{"compound": "α-quartz SiO2", "space_group": "#154", "system": "nearest-neighbor C_O–Hf_Si pair, charge +1, C1 symmetry, local vibrational mode: the only one, mainly a stretch of O-C", "method": "RPBE at r2SCAN's lattice", "remark": "its lab check passed, but had no case like this", "harmonic wavenumber [cm-1]": 1284}